{"compound": "Sc2GaAl3N6", "space_group": "Cm", "method": "DFT-PBEsol", "atomic volume [Å^3/atom]": 9.5}
{"compound": "C", "space_group": "P43212", "measured": "C (cubic, Fd-3m): bulk modulus 442 GPa (298 K)", "method": "Tersoff (force field)", "compression modulus [GPa]": 259}